Simulation summary

ZnO, complex of an Ag atom occupying a Zn lattice site and a S atom occupying an O lattice site (Ag_Zn–S_O), charge +3, atom: Ag with 3 O at 2.27 to 2.73 Å, 1 S at 2.32 Å and 4 Zn at 2.54 to 2.81 Å, part of the defect
functional: HSE06 ΔSCF on r2SCAN geometries
remark: such values missed their lab check, which had only other elements
core-level Ag 3d binding-energy shift (relative to Ag on Zn's site at charge -1): 3.78 eV